Q: What does MACE-MPA-0 (machine-learned potential) give for neutral tantalum on the palladium site in Ta2Pd (Fmmm, #69) (27-atom simulation cell, Ta-rich chemical potentials)?
A: The defect formation enthalpy ΔH_f is 0.55 eV.